Simulation summary

| Compound | Space group | Case | Method | Remark | Result |
|---|---|---|---|---|---|
| SrAlO(BO3) | Pccn | - | r2SCAN | - | atomic volume 13.1 A^3/atom |
| SnS2 | P42/nmc | (001) surface | r2SCAN+rVV10 | - | γ_surf 0.15 J/m2 |
| AcRbS2 | R-3m | - | r2SCAN | - | net magnetization 0.00 Bohr magnetons per atom |
| Ca2TeI2 | R-3m | - | r2SCAN+rVV10 | - | ΔHf -1.88 eV per atom |
| (0001) CuY2O2Cl3 surface | P3m1 | another cut | r2SCAN+rVV10 | - | γ_surf 0.13 J/m2 |
| 10^20.45 cm⁻³ Nb-doped WS2 from growth at 1100 °C and anion share 0.8 | - | - | VASP (PBEsol with hybrid band edges) | in holes, at the solubility limit | log₁₀ of the upper limit on doping in cm⁻³ 20.50 |
| Si: silicon with 1 Al added and 3 Si removed, in charge state +1, structure bf0e36 | - | - | Our DFT code (PBEsol) | - | energy change from the start 0.00 eV |
| TlRbO2 | R-3m | - | r2SCAN | - | crystal density 7.95 g/cc; energy above the convex hull of competing phases -65 meV/atom; atomisation energy per atom 3.25 eV per atom |